First-principles data

GaAs(100)-(2×2), ending in As-S pairs, recoil ejection of As from the surface, kick along the outward normal to the As atom, which has 2 As-Ga and 1 As-S bonds to the surface and is outermost, 1.28 nm² cell at 0 K, one trajectory after a recoil of 6.679 eV by r2SCAN molecular dynamics → local magnetic moment in the atomic spheres of the As at 14.13 fs 0.00 μB, local magnetic moment in the atomic spheres of the As at 26.57 fs 0.00 μB, local magnetic moment in the atomic spheres of the As at 45.19 fs 0.00 μB, local magnetic moment in the atomic spheres of the As at 69.89 fs 0.72 μB, local magnetic moment in the atomic spheres of the As at 120.85 fs 1.09 μB, local magnetic moment in the atomic spheres of the As at 205.79 fs 1.23 μB